Simulation summary

[transition-state theory on rev-vdW-DF2//r2SCAN+rVV10] a-HfO₂ with a surface OH coverage of 6.7 per nm², reaction O-H* + HfCp(OMe)3 → O-Hf(C5H5)(OMe)2* + MeOH (HfCp(OMe)3 = (cyclopentadienyl)trimethoxohafnium) at a full inhibitor layer of butanethiol (bound by BuSH + OH* → C4H9S* + H2O; 3.3 per nm²), lateral cell area 1.19 nm², under 10 Pa of gas (remark: not checked against measurements; a surface atom is drawn up, over an unknown barrier; an unconfirmed saddle; one patch of a glass that a learned potential made; with estimated vibrations): log10 of the net rate per site in s⁻¹, ignoring competing reactions (150 °C) = -12.4, log10 of the net rate per site in s⁻¹, ignoring competing reactions (250 °C) = -11.2, log10 of the net rate per site in s⁻¹, ignoring competing reactions (350 °C) = -10.5